Calculated properties

formula, symmetry, method, result
Ba4HgAl6O14, I-42m, r2SCAN, shear modulus 42 GPa; Young's modulus 108 GPa
Fe4B6O13, Cm, "HSE06, on the structure from r²SCAN+U", electronic permittivity 2.88
Hf4Cr3Ag2Si3O24, C2, r2SCAN, "electronic permittivity 3.74; lowest optical vibration 30 cm⁻¹; highest vibration at Γ, with the longitudinal shift 1106 cm⁻¹; largest principal refractive index 1.96; largest principal Born charge of Hf 6.82 e"
ScHfN2, P4/mmm, r2SCAN, computed band gap 0.00 eV